## O-terminated TiN(111) with 1 ML O on the sites of the next N layer and H on 1/3 of the O atoms, reaction O-H* + Si(nPr)(OMe)3 → O-Si(nPr)(OMe)2* + MeOH (Si(nPr)(OMe)3 = trimethoxy(propyl)silane), surface cell area 0.93 nm²
rev-vdW-DF2//r2SCAN+rVV10 results
remark: r2SCAN+rVV10 missed its lab check on barriers; includes a surface proton's move
reaction barrier from the adsorbed state: 0.98 eV

## clean Si(111)-2×2 with adatoms, reaction NH3(g) → NH2* + H* (dissociative adsorption; NH2 goes to the Si adatom and H to the Si rest atom) at an adatom and the nearest rest atom (bare Si and bare Si), cell area 1.54 nm²
r2SCAN+rVV10 results
TS bond length of the new N-Si bond: 1.87 angstrom
TS bond length of the new H-Si bond: 1.83 angstrom
saddle-point distance R(N···H) of the bond broken in the reaction: 1.37 angstrom
imaginary wavenumber of the transition state (lower limit): 1250 cm^-1

## gas-phase dissociation CuCp → Cu + Cp
PBE0-D3(BJ)//ωB97X-D3(BJ) results
remark: not checked against measurements
BDE at 0 K: 2.14 eV

## SrTiO₃ (perovskite, 4 f.u. cell, 1 Zr in place of Ti), (110) film biaxially strained by 0%, space group P1, axes apc ≤ bpc, single-domain state at 0 K, mechanically clamped
GGA-PBEsol results
remark: the same calculation in r2SCAN+rVV10 missed its lab check; a very soft mode makes the permittivity uncertain normal to the film; for one orientation of the dopants; the cell is polar, so this may be a frozen ferroelectric's response; omits the quantum motion that keeps real SrTiO3 non-polar
orientationally averaged static dielectric constant: 73.9
static k value in the film thickness direction: 76.8
static relative permittivity along the a axis: 80.6
static permittivity in the b direction: 88.3
static dielectric constant along c: 52.7